Calculations on RhPd₃Bi₈ (C2/m) with PET-MAD-S 1.6 (machine-learned potential) (remark: doubtful: the cell and its end members may not have kept one structure) yield a formation energy referenced to the I4/mmm phases of Bi₂Pd and Bi₂Rh of -2.574 meV per atom. With DFT (r2SCAN), we obtain for RhPdBi₄ (P2/m) (remark: doubtful: the cell and its end members may not have kept one structure) a formation energy referenced to the I4/mmm phases of Bi₂Pd and Bi₂Rh of -17.21 meV per atom.